B2GP-PLYP-D3(BJ)//ωB97X-D3(BJ) gives gaseous Cu(acac)(NCMe) (name: (acetonitrile)(acetylacetonato)copper) (remark: not checked against measurements; the double hybrid and the other functionals disagree) an ionisation energy (vertical) of 7.80 eV and an IE_ad of 7.24 eV.
CCSD(T)//ωB97X-D3(BJ) predicts that gaseous AlHCl2 (name: dichlorohydridoaluminium) has an ionisation energy (vertical) of 12.02 eV and an IE_ad of 11.17 eV.
ωB97M-V//ωB97X-D3(BJ) gives gaseous GeCl3(OH) (name: trichloro(hydroxy)germane) (remark: not checked against measurements) an ionisation energy (vertical) of 11.96 eV, an IE_ad of 11.22 eV, a vertical electron affinity (VEA) of 0.17 eV, an adiabatic electron affinity (EA_a) of 1.68 eV and a vertical photodetachment energy of the anion of 3.52 eV.
r2SCAN-D4//ωB97X-D3(BJ) gives gaseous SbO2Br (name: bromodioxoantimony) (remark: not checked against measurements) an ionisation energy (vertical) of 10.91 eV, an IE_ad of 10.59 eV, a vertical electron affinity (VEA) of 2.07 eV, an adiabatic electron affinity (EA_a) of 3.50 eV and a vertical photodetachment energy of the anion of 4.08 eV.
CCSD(T)//ωB97X-D3(BJ) gives gaseous PCl2Br (name: bromodichlorophosphine) an ionisation energy (vertical) of 10.23 eV.
CCSD(T)//ωB97X-D3(BJ) predicts that gaseous POF2 (name: difluorooxophosphorus) (remark: not checked against measurements) has an ionisation energy (vertical) of 11.28 eV, an IE_ad of 9.98 eV, a vertical electron affinity (VEA) of 2.45 eV, an adiabatic electron affinity (EA_a) of 3.28 eV and a vertical photodetachment energy of the anion of 3.98 eV.
r2SCAN-D4//ωB97X-D3(BJ) gives gaseous MoMeCl (name: chloro(methyl)molybdenum) (remark: not checked against measurements) an ionisation energy (vertical) of 8.24 eV, an IE_ad of 8.08 eV, a vertical electron affinity (VEA) of 0.62 eV, an adiabatic electron affinity (EA_a) of 1.42 eV and a vertical photodetachment energy of the anion of 2.41 eV.
B2GP-PLYP-D3(BJ)//ωB97X-D3(BJ) predicts that gaseous BCl2(NHtBu) (name: (tert-butylamino)dichloroborane) has an ionisation energy (vertical) of 9.83 eV.
CCSD(T)//ωB97X-D3(BJ) gives gaseous LaCl3(NH3) (name: amminetrichlorolanthanum) (remark: not checked against measurements) an ionisation energy (vertical) of 10.87 eV, an IE_ad of 9.86 eV, a vertical electron affinity (VEA) of 0.39 eV, an adiabatic electron affinity (EA_a) of 0.77 eV and a vertical photodetachment energy of the anion of 1.27 eV.
ωB97M-V//ωB97X-D3(BJ) gives gaseous ZnCl(NEtMe) (name: chloro(ethylmethylamido)zinc) (remark: not checked against measurements) an ionisation energy (vertical) of 7.99 eV, an IE_ad of 7.78 eV, an adiabatic electron affinity (EA_a) of 0.50 eV and a vertical photodetachment energy of the anion of 1.82 eV.
CCSD(T)//ωB97X-D3(BJ) predicts that gaseous Mo(NMe2) (name: (dimethylamido)molybdenum) (remark: not checked against measurements) has an ionisation energy (vertical) of 6.17 eV, an IE_ad of 6.06 eV, a vertical electron affinity (VEA) of 0.64 eV, an adiabatic electron affinity (EA_a) of 0.70 eV and a vertical photodetachment energy of the anion of 0.70 eV.
ωB97M-V//ωB97X-D3(BJ) predicts that gaseous GaMe(NHMe) (name: methyl(methylamido)gallium) (remark: not checked against measurements) has an ionisation energy (vertical) of 7.34 eV, an IE_ad of 6.14 eV, a vertical electron affinity (VEA) of 0.72 eV, an adiabatic electron affinity (EA_a) of 1.22 eV and a vertical photodetachment energy of the anion of 1.53 eV.
CCSD(T)//ωB97X-D3(BJ) predicts that gaseous Pd(CO) (name: carbonylpalladium) (remark: not checked against measurements) has an ionisation energy (vertical) of 8.66 eV, an IE_ad of 8.57 eV, a vertical electron affinity (VEA) of 0.51 eV, an adiabatic electron affinity (EA_a) of 0.57 eV and a vertical photodetachment energy of the anion of 0.55 eV.
CCSD(T)//ωB97X-D3(BJ) predicts that gaseous HfCl (name: hafnium monochloride) (remark: not checked against measurements; includes a large, rough spin-orbit shift) has an ionisation energy (vertical) of 7.19 eV, an IE_ad of 7.07 eV, an adiabatic electron affinity (EA_a) of 0.38 eV and a vertical photodetachment energy of the anion of 0.49 eV.
r2SCAN-D4//ωB97X-D3(BJ) gives gaseous WO2I (name: iododioxotungsten) (remark: not checked against measurements) an ionisation energy (vertical) of 9.52 eV, an IE_ad of 9.02 eV and an adiabatic electron affinity (EA_a) of 2.43 eV.
PBE0-D3(BJ)//ωB97X-D3(BJ) predicts that gaseous Mo(NtBu)(OH)2 (name: (tert-butylimido)dihydroxomolybdenum) (remark: not checked against measurements; a ground state's spin is unsure) has an ionisation energy (vertical) of 6.68 eV, an IE_ad of 6.54 eV, a vertical electron affinity (VEA) of 0.25 eV and an adiabatic electron affinity (EA_a) of 0.93 eV.
PBE0-D3(BJ)//ωB97X-D3(BJ) predicts that gaseous P(OH)2 (name: dihydroxophosphorus) (remark: not checked against measurements) has an ionisation energy (vertical) of 7.73 eV and an IE_ad of 7.25 eV.
r2SCAN-D4//ωB97X-D3(BJ) predicts that gaseous Rh(acac)(chd) (name: (acetylacetonato)(1,3-cyclohexadiene)rhodium) (remark: not checked against measurements) has an ionisation energy (vertical) of 7.09 eV, an IE_ad of 6.88 eV, an adiabatic electron affinity (EA_a) of 0.19 eV and a vertical photodetachment energy of the anion of 0.83 eV.
ωB97M-V//ωB97X-D3(BJ) predicts that gaseous GaF2 (name: gallium difluoride) (remark: not checked against measurements) has an ionisation energy (vertical) of 10.50 eV, an IE_ad of 9.26 eV, a vertical electron affinity (VEA) of 2.47 eV, an adiabatic electron affinity (EA_a) of 2.93 eV and a vertical photodetachment energy of the anion of 3.34 eV.
CCSD(T)//ωB97X-D3(BJ) predicts that gaseous SnClI2 (name: chlorodiiodotin) (remark: not checked against measurements) has an ionisation energy (vertical) of 8.51 eV, an IE_ad of 7.91 eV and an adiabatic electron affinity (EA_a) of 3.97 eV.
PBE0-D3(BJ)//ωB97X-D3(BJ) gives gaseous c-C6H12 (name: cyclohexane) an ionisation energy (vertical) of 10.21 eV and an IE_ad of 9.46 eV.
CCSD(T)//ωB97X-D3(BJ) predicts that gaseous SiMe2(CF3) (name: dimethyl(trifluoromethyl)silicon) (remark: not checked against measurements) has an ionisation energy (vertical) of 8.39 eV, an IE_ad of 7.31 eV, a vertical electron affinity (VEA) of 1.07 eV and a vertical photodetachment energy of the anion of 2.39 eV.
B2GP-PLYP-D3(BJ)//ωB97X-D3(BJ) gives gaseous La(SH)3 (name: tris(sulfanyl)lanthanum) (remark: not checked against measurements) an ionisation energy (vertical) of 9.21 eV, an IE_ad of 8.32 eV, a vertical electron affinity (VEA) of 1.12 eV, an adiabatic electron affinity (EA_a) of 1.30 eV and a vertical photodetachment energy of the anion of 1.62 eV.
B2GP-PLYP-D3(BJ)//ωB97X-D3(BJ) gives gaseous SbO2 (name: antimony dioxide) (remark: not checked against measurements) an ionisation energy (vertical) of 10.56 eV, a vertical electron affinity (VEA) of 3.43 eV, an adiabatic electron affinity (EA_a) of 3.64 eV and a vertical photodetachment energy of the anion of 3.63 eV.
ωB97M-V//ωB97X-D3(BJ) predicts that gaseous Y(iPr-fmd) (name: (N,N'-diisopropylformamidinato)yttrium) (remark: not checked against measurements) has an ionisation energy (vertical) of 5.10 eV and an IE_ad of 5.00 eV.
r2SCAN-D4//ωB97X-D3(BJ) gives gaseous HfCpF3 (name: (cyclopentadienyl)trifluorohafnium) (remark: not checked against measurements) an ionisation energy (vertical) of 9.66 eV and an IE_ad of 9.16 eV.
r2SCAN-D4//ωB97X-D3(BJ) gives gaseous 4-NCC6H4NH2 (name: 4-aminobenzonitrile) (remark: this method's mean absolute error is over its lab check's limit) an ionisation energy (vertical) of 8.19 eV.
CCSD(T)//ωB97X-D3(BJ) predicts that gaseous PH(OH) (name: hydrido(hydroxo)phosphorus) (remark: not checked against measurements) has an ionisation energy (vertical) of 8.43 eV, an IE_ad of 8.29 eV, a vertical electron affinity (VEA) of 0.41 eV, an adiabatic electron affinity (EA_a) of 0.74 eV and a vertical photodetachment energy of the anion of 1.02 eV.
ωB97M-V//ωB97X-D3(BJ) predicts that gaseous MoCl3(NEtMe) (name: trichloro(ethylmethylamido)molybdenum) (remark: not checked against measurements) has an ionisation energy (vertical) of 8.00 eV, an IE_ad of 7.59 eV, a vertical electron affinity (VEA) of 1.51 eV, an adiabatic electron affinity (EA_a) of 2.23 eV and a vertical photodetachment energy of the anion of 3.16 eV.
ωB97M-V//ωB97X-D3(BJ) predicts that gaseous NFCl2 (name: dichlorofluoroamine) has an ionisation energy (vertical) of 11.11 eV.
B2GP-PLYP-D3(BJ)//ωB97X-D3(BJ) predicts that gaseous Mo(PhEt)(CO)3 (name: tricarbonyl(ethylbenzene)molybdenum) (remark: not checked against measurements) has an ionisation energy (vertical) of 7.59 eV, an IE_ad of 7.29 eV, an adiabatic electron affinity (EA_a) of 0.31 eV and a vertical photodetachment energy of the anion of 0.92 eV.
r2SCAN-D4//ωB97X-D3(BJ) gives gaseous MgF(OH) (name: fluoro(hydroxo)magnesium) (remark: not checked against measurements) an ionisation energy (vertical) of 10.86 eV, an IE_ad of 10.66 eV, a vertical electron affinity (VEA) of 0.24 eV, an adiabatic electron affinity (EA_a) of 0.62 eV and a vertical photodetachment energy of the anion of 1.17 eV.